Sr₄PdO₆ (space group R3̄c), (011̄2) facet, top layer half a layer of Sr, then O, from the bulk band edges
functional: r2SCAN
ionization potential (IP): 2.19 eV

BaCaNi (space group C2/m)
functional: r2SCAN+rVV10
interlayer d-spacing of the bulk: 7.96 angstrom
shortest interlayer contact: 4.22 angstrom

MgCu2-type TmAl₂, (111) facet, top layer half a layer of Tm, then Al and, on the other side, top layer half a layer of Tm, then 3 Al
functional: r2SCAN
γ_avg: 1.54 J m⁻²
mean tensile surface stress averaged over in-plane directions: 1.6 N/m

Ga₀.₇₃₃Mo₀.₂₆₇As (space group F4̄3m), random alloy
functional: r2SCAN
average magnitude of the local Mo spin moment (atomic spheres): 1.61 Bohr magnetons

HfZrO4 (space group Pc), La on Zr's site next to Sc on Hf's site, an ordered alloy
functional: HSE06
total magnetic moment in charge state 0: 0 Bohr magnetons
total magnetic moment in charge state -2: 0 Bohr magnetons

C₁₆H₁₅NO₃S₂ (space group P1̄), F_O defect, site 2i at 0.31 0.59 0.28
functional: r2SCAN+rVV10 with HSE06 band edges
no. of unpaired e⁻ (charge +1): 0.00
no. of unpaired e⁻ (charge 0): 1
no. of unpaired e⁻ (charge -1): 0.00

SiO₂ (space group Fd3̄m), (100) facet, top layer half a layer of O, then Si
functional: r2SCAN
calculated surface band gap: 4.63 eV

AgHg₂AlTe₄ (space group I4̄2m)
functional: r2SCAN+rVV10
atomic volume: 32.4 Å³/atom

orthorhombic LaTaO₄, Ti_Ta defect, in the growth that favours it most
functional: r2SCAN with HSE06 band edges
remark: further charges may be stable; The perfect crystal gains by a distortion that a defect or a carrier set off in another calculation, so it is probably unstable at 0 K, and these numbers are for the undistorted form
defect formation enthalpy with the Fermi energy at midgap: 0.27 eV

Y2Fe3Si5 (space group P4/mnc), (110) surface, ending in Y over Si and, on the other side, ending in Fe over YSi
functional: r2SCAN
γ_avg: 1.84 J m⁻²
mean tensile surface stress averaged over in-plane directions: 1.4 N/m

AgGaTeSe (space group Cc), (110) facet, top layer Ag, then Te, from the bulk band edges
functional: r2SCAN+rVV10
ionization potential (IP): 5.24 eV

Al₂TeSe₄ (space group I4/m), (110) facet, top layer half a layer of Te, then Se
functional: r2SCAN+rVV10
surface energy per unit area: 0.37 J m⁻²